First-principles data

- tetragonal Au₅Cu₄ (space group I4/mmm), (001) slab, d_slab = 7.3 Å: r²SCAN (remark: doubtful: the k-mesh, or the interpolation on it, may be too coarse) E_vac − E_F 4.68 eV